First-principles data

Calculations on BeZnGeTe4 (I-4) with PBEsol yield a lowest q = 0 optical phonon frequency ν_opt (minus sign if imaginary) of 59.59 cm-1.
With Stillinger-Weber (force field), we obtain for rhombohedral Cd2Zn3S2Te3 (R3m, rhombohedral) (at 1.5 GPa) a lowest q = 0 optical phonon frequency ν_opt (minus sign if imaginary) of 36.25 cm-1.
Calculations on orthorhombic TiNi5 (Cmmm, orthorhombic) (uniaxial ε_[001] = -3%, ε⊥ = 0) with HSE06 yield a lowest q = 0 optical phonon frequency ν_opt (minus sign if imaginary) of 170.6 cm-1.
With r2SCAN, we obtain for tetragonal Mg2HgN2 (I4/mmm, tetragonal) a lowest q = 0 optical phonon frequency ν_opt (minus sign if imaginary) of 117.2 cm-1.
Calculations on rhombohedral In4Al4NAs7 (R3m, rhombohedral) (at 1 GPa) with PBEsol yield a lowest q = 0 optical phonon frequency ν_opt (minus sign if imaginary) of 25.17 cm-1.
Calculations on tetragonal RhPt2Sn (P4/mmm, tetragonal) (-2.4% [110] uniaxial strain) with PBEsol yield a lowest q = 0 optical phonon frequency ν_opt (minus sign if imaginary) of 100.5 cm-1.
Calculations on orthorhombic MgCd2S2Se (Imm2, orthorhombic) (at 3 GPa) with HSE06 yield a lowest q = 0 optical phonon frequency ν_opt (minus sign if imaginary) of 48.66 cm-1.
Calculations on Co4Ga3Ge (P4/mmm) (+0.5% uniaxial strain along [110]) with PET-OMat-S (machine-learned potential) yield a lowest q = 0 optical phonon frequency ν_opt (minus sign if imaginary) of 71.63 cm-1.